gas-phase oxidative addition of SiH2Cl2 to Pt(CH3)2(CO) to form PtH(SiHCl2)(CH3)2(CO) by ωB97M-V//ωB97X-D3(BJ) (remark: this method missed its lab check on transition metals' reaction enthalpies; the bond is only partly broken in the product) -> reaction enthalpy at 298 K -90.1 kJ/mol, Gibbs energy of reaction at 100 °C and 1 bar -23.8 kJ/mol, Gibbs energy of reaction at 200 °C and 1 bar -5.5 kJ/mol, Gibbs energy of reaction at 300 °C and 1 bar 12.8 kJ/mol, Gibbs energy of reaction at 400 °C and 1 bar 30.9 kJ/mol
gaseous HfCl3Br, name: bromotrichlorohafnium by binary-encounter-Bethe (BEB) theory on G0W0 levels//ωB97X-D3(BJ) (remark: not checked against measurements) -> peak total electron-impact ionization cross section 17.9 Å², electron energy at the peak of the ionization cross section 68 eV
amorphous Si2N2O with 1.7 NH2, 3.4 OH and 3.4 NH per nm², reaction NH2* + H2S → SH* + NH3 (surface group's replacement), 1.18 nm² surface cell by r2SCAN+rVV10 (remark: one patch of a glass that a learned potential made) -> highest occupied level of the slab (before the step, relative to vacuum) -5.59 eV, lowest unoccupied level of the slab (before the step, relative to vacuum) -1.15 eV, change in the cell's outward dipole (at the transition state, from the surface before the step) -0.24 e Å, Hirshfeld charge of the reacting Si atom (at the transition state) 0.53 e
gas-phase oxidative addition of CH3OH to Mo(C6H6)(CO)2 to form MoH(C6H6)(CH3O)(CO)2 by PW6B95-D3(BJ)//ωB97X-D3(BJ) (remark: the same calculation in ωB97M-V missed its lab check on transition metals' reaction enthalpies; the path may end in a higher isomer of the product) -> reaction enthalpy at 298 K -53.7 kJ/mol